DFT results

DFT-r2SCAN gives Mo substituting for Si at the Σ11 (113)[1-10] symmetric tilt grain boundary in fluorite CoSi2 (substituting on the most open Si site, one solute atom per 0.94 nm²) (remark: not checked against measurements; the solute relaxes over 1 Å off that site) a segregation energy from substitutional solution in the CoSi2 bulk (negative when the solute is bound) of 0.64 eV. DFT-r2SCAN gives Al substituting for Co at the coincidence interface of Si-terminated CoSi2(111) with N-terminated WC-type TaN(0001) (most open Co site, solute density 1/0.86 nm⁻², coincidence cell 7:12, twist 10.9°, ε(TaN) = -2.2%, -2.2%) (remark: not checked against measurements; an idealized interface, with no sites tried inside the TaN; a lower structure may exist; the clean interface may be only metastable; the solute relaxes over 1 Å off that site) a segregation energy from substitutional solution in the CoSi2 bulk (negative when the solute is bound) of -0.40 eV. DFT-r2SCAN gives B on the Si site at the Si-terminated CoSi2(111)/Si-terminated 3C-SiC(111) coincidence interface (Si replaced by a solute atom 1.0 Å from the interface, coverage one solute per 1.10 nm², 9 and 13 surface cells matched, relative rotation 13.9°, SiC strained 1.5% and 1.5%) (remark: not checked against measurements; an idealized interface, with no sites tried inside the SiC) a segregation energy from substitutional solution in the CoSi2 bulk (negative when the solute is bound) of -0.84 eV.